Simulation summary

With HSE06, we obtain for As on Ga's site near the interface of Al2O3 on As-terminated In0.5Ga0.5As(001) (2.2 Å into the In0.5Ga0.5As from interface 2, the lower As-terminated (001) face of In0.5Ga0.5As against Al2O3, at a site bonded to 4 As) (remark: one site in one model; this method missed its lab check; includes rebonding) a vertical level above valence band of In0.5Ga0.5As (charge +1 to 0) of 0.58 eV, a relaxation energy after the vertical transition (charge +1 to 0) of 0.29 eV, a vertical level above valence band of In0.5Ga0.5As (charge 0 to +1) of -0.02 eV, a relaxation energy after the vertical transition (charge 0 to +1) of 0.31 eV and a mass-weighted displacement ΔQ between the charge states (+1/0) of 5.4 amu^½ Å.